Calculated properties

the reaction PhEt* + O* → cyclo[C(CHCH3)CHCHCHCHCH]* + OH* on Mo(110) (PhEt: ethylbenzene) was studied in RPBE//rev-vdW-DF2, where its activation barrier from the separately adsorbed reactants equals 1.50 eV.
Within B2GP-PLYP-D3(BJ)//ωB97X-D3(BJ), electron-impact cracking of CF2I2 gas to CF2I⁺ + I + 2e⁻ (remark: this method's mean absolute error is over its lab check's limit) is found to have a thermochemical threshold energy at 0 K of 10.04 eV.
Within DFT-r2SCAN, a Sc atom occupying a Si lattice site in 4H-silicon carbide in P6_3mc, no. 186 (ground-state configuration in each charge state) (remark: not checked against measurements) is found to have a lowest principal value of the elastic dipole (positive if it expands the crystal) (charge -1, Fermi level at the valence band top) of 12.9 eV, a middle principal value of the elastic dipole (positive if it expands the crystal) (charge -1, Fermi level at the valence band top) of 14.3 eV and a highest principal value of the elastic dipole (positive if it expands the crystal) (charge -1, Fermi level at the valence band top) of 14.3 eV.
Within B2GP-PLYP-D3(BJ)//ωB97X-D3(BJ), gaseous LaH (name: lanthanum monohydride) (remark: not checked against measurements) is found to have an adiabatic ionization energy of 5.56 eV.
Within one-shot HSE06 on r2SCAN+rVV10 orbitals and geometries, a free-standing (101) film of 6 cation layers cut from tetragonal (P42/nmc) HfO2 (indexed on a 3.6 × 3.6 × 5.2 Å cell, 1×2 cell, bare, doped with 2 Y for Hf and 1 O vacancy per 89 Å² cell, dopants in the outermost cation layer) (remark: the same calculation in r2SCAN+rVV10 missed its lab check; the doped film is only metastable; the doped film is only metastable with the dopants in the middle) is found to have a segregation energy from the film's middle (negative if favorable) of -0.800 eV per Y.
A Zn atom (bonded to 4 O at 1.99 to 2.09 Å) in amorphous indium-zinc oxide (1:5 In:Zn) (non-defective cell, melt-quench realization 1) was studied in r2SCAN with semicore states (remark: such values missed their lab check; a learned potential made the glass), where its quadrupole coupling C_Q of ⁶⁷Zn equals 30.6 MHz.
N in an interstitial position in zinc-blende gallium(III) arsenide in F-43m, no. 216 (charge 0, spin 1/2, about C2v symmetry, nucleus: As with 4 Ga at 2.43 to 2.46 Å, 3.67 Å from the atom with the most spin, mean of 4 alike) was studied in DFT-HSE06 (remark: the isotropic part lacks core polarization; in a test radical the isotropic part was over 25% off the all-electron value), where its isotropic ⁷⁵As hyperfine coupling a equals 39.9 MHz and its axial ⁷⁵As hyperfine coupling b (A∥ = a + 2b) equals 7.02 MHz.
Within r2SCAN+rVV10, the reaction HfCl4 → HfCl3* + Cl* at a full inhibitor layer of thiophene (bound by thiophene → C4H4S*; 2.7 per nm²), less one molecule per cell, on W (110), bare (in-plane cell area 1.48 nm²) (remark: not checked against measurements) is found to have a reaction energy (from the separated reactants to the adsorbed products) of -2.17 eV.
Within transition-state theory on rev-vdW-DF2//r2SCAN+rVV10, the reaction [C4H7O]* + HfI4 → I* + [C4H7O]HfI3* at a full inhibitor layer of butanal (bound by butanal → C4H7O* + ½ H2; 3.8 per nm²) on Ru (0001), bare (in-plane cell area 1.57 nm², pressure of the gas 10 Pa) (remark: not checked against measurements; from a constrained structure, not a true saddle; the product can fall back, so it assumes a further step that takes 1 s; the top may be a constrained point on the way into the layer; with estimated vibrations) is found to have a log10 of the net rate per site in s⁻¹, ignoring competing reactions (150 °C) of -0.8, a log10 of the net rate per site in s⁻¹, ignoring competing reactions (250 °C) of -1.3 and a log10 of the net rate per site in s⁻¹, ignoring competing reactions (350 °C) of -3.1.
HF2⁻ attack on a SiH2(OH)-Ge(SiH3)3 cluster representing SiGe with Si–Ge bond rupture in aqueous medium (3 extra explicit H2O, [etchant] = 1 M, associative pathway) was studied in PBE0-D3(BJ)/SMD//B3LYP-D4 (remark: this method missed its lab check; in ωB97M-V/SMD it lies below a neighboring minimum, so is no barrier from that side; the vibrations don't confirm a saddle), where its Gibbs energy of the second transition state relative to the separated reactants (Si-Ge breaks, 25 °C) equals 30.5 kJ/mol.
Within rev-vdW-DF2, CHNH2* → CHNH* + H* on Hf/N-terminated HfN(100) (remark: this method missed its lab check) is found to have an activation barrier from the adsorbed reactant of 0.54 eV.
As on O's site in β-Ga2O3 in C2/m (charge +2, spin 1/2, on the O site with 3 Ga at a mean 1.91 Å, about C1 symmetry, nucleus: O with 3 Ga at 1.86 to 1.96 Å, 2.66 Å from the atom with the most spin) was studied in DFT-HSE06 (remark: this charge is never the stable one), where its isotropic ¹⁷O hyperfine coupling a equals -41.0 MHz, its axial ¹⁷O hyperfine coupling b (A∥ = a + 2b) equals -11.8 MHz, its quadrupole coupling eQVzz/h of ¹⁷O equals 4.50 MHz, its field-gradient asymmetry η equals 0.72, its net spin on the atom (in its Voronoi cell) equals 0.076 electrons and its net s spin on the atom (in its PAW sphere) equals 0.005 electrons.